Simulation summary

[r²SCAN] tetragonal YSc4Ag5 in No. 123: plasma frequency = 4.61 eV, square root of the mean-square Fermi velocity = 4.98 ×10⁵ m/s, ρ·λ = 12.2 ×10⁻¹⁶ Ω m², minimum plasma frequency = 3.63 eV, Drude plasma energy (maximum over directions) = 5.02 eV, ρλ along the most favorable axis = 10.3 ×10⁻¹⁶ Ω m²
[r²SCAN] LuFe4Ge2 in P42/mnm: plasma frequency = 3.41 eV, square root of the mean-square Fermi velocity = 3.67 ×10⁵ m/s, ρ·λ = 18.3 ×10⁻¹⁶ Ω m², minimum plasma frequency = 3.13 eV, Drude plasma energy (maximum over directions) = 3.92 eV, ρλ along the most favorable axis = 15.4 ×10⁻¹⁶ Ω m²
[r²SCAN] monoclinic Ca2MnNi2 in No. 12: plasma frequency = 2.93 eV, square root of the mean-square Fermi velocity = 3.65 ×10⁵ m/s, ρ·λ = 23.1 ×10⁻¹⁶ Ω m², minimum plasma frequency = 2.25 eV, Drude plasma energy (maximum over directions) = 3.62 eV, ρλ along the most favorable axis = 17.1 ×10⁻¹⁶ Ω m²
[r²SCAN] orthorhombic Co5Ir in No. 38: plasma frequency = 5.18 eV, square root of the mean-square Fermi velocity = 3.83 ×10⁵ m/s, ρ·λ = 8.40 ×10⁻¹⁶ Ω m², minimum plasma frequency = 4.66 eV, Drude plasma energy (maximum over directions) = 5.86 eV, ρλ along the most favorable axis = 6.75 ×10⁻¹⁶ Ω m²
[r²SCAN] trigonal BaLaPd2Zn2 in No. 164: plasma frequency = 3.91 eV, square root of the mean-square Fermi velocity = 4.24 ×10⁵ m/s, ρ·λ = 16.2 ×10⁻¹⁶ Ω m², minimum plasma frequency = 2.48 eV, Drude plasma energy (maximum over directions) = 4.45 eV, ρλ along the most favorable axis = 13.4 ×10⁻¹⁶ Ω m²
[r²SCAN] tetragonal Y2Au3GaAl4 in No. 115: plasma frequency = 5.11 eV, square root of the mean-square Fermi velocity = 7.49 ×10⁵ m/s, ρ·λ = 15.0 ×10⁻¹⁶ Ω m², minimum plasma frequency = 3.93 eV, Drude plasma energy (maximum over directions) = 5.60 eV, ρλ along the most favorable axis = 12.6 ×10⁻¹⁶ Ω m²
[r²SCAN] orthorhombic Ca2YGa8 in No. 71: plasma frequency = 4.30 eV, square root of the mean-square Fermi velocity = 7.33 ×10⁵ m/s, ρ·λ = 21.0 ×10⁻¹⁶ Ω m², minimum plasma frequency = 1.97 eV, Drude plasma energy (maximum over directions) = 5.12 eV, ρλ along the most favorable axis = 14.6 ×10⁻¹⁶ Ω m²
[r²SCAN] monoclinic Pd2Au4Bi3 in No. 12: plasma frequency = 5.38 eV, square root of the mean-square Fermi velocity = 8.01 ×10⁵ m/s, ρ·λ = 14.5 ×10⁻¹⁶ Ω m², minimum plasma frequency = 5.14 eV, Drude plasma energy (maximum over directions) = 5.68 eV, ρλ along the most favorable axis = 13.2 ×10⁻¹⁶ Ω m²
[r²SCAN] tetragonal LaSc2Pd2 in No. 139: plasma frequency = 3.47 eV, square root of the mean-square Fermi velocity = 2.94 ×10⁵ m/s, ρ·λ = 13.2 ×10⁻¹⁶ Ω m², minimum plasma frequency = 3.23 eV, Drude plasma energy (maximum over directions) = 3.58 eV, ρλ along the most favorable axis = 12.5 ×10⁻¹⁶ Ω m²
[r²SCAN] Pd4Pt4Al in I4/mmm: plasma frequency = 5.75 eV, square root of the mean-square Fermi velocity = 4.10 ×10⁵ m/s, ρ·λ = 7.33 ×10⁻¹⁶ Ω m², minimum plasma frequency = 5.69 eV, Drude plasma energy (maximum over directions) = 5.86 eV, ρλ along the most favorable axis = 7.21 ×10⁻¹⁶ Ω m²
[r²SCAN] tetragonal Sr2Cu4GeSb3 in No. 115: plasma frequency = 3.00 eV, square root of the mean-square Fermi velocity = 5.18 ×10⁵ m/s, ρ·λ = 30.4 ×10⁻¹⁶ Ω m², minimum plasma frequency = 2.72 eV, Drude plasma energy (maximum over directions) = 3.13 eV, ρλ along the most favorable axis = 28.0 ×10⁻¹⁶ Ω m²
[r²SCAN+rVV10] triclinic In4Ga2Bi3 in No. 2: plasma frequency = 5.76 eV, square root of the mean-square Fermi velocity = 9.81 ×10⁵ m/s, ρ·λ = 15.5 ×10⁻¹⁶ Ω m², minimum plasma frequency = 4.81 eV, Drude plasma energy (maximum over directions) = 6.38 eV, ρλ along the most favorable axis = 13.0 ×10⁻¹⁶ Ω m²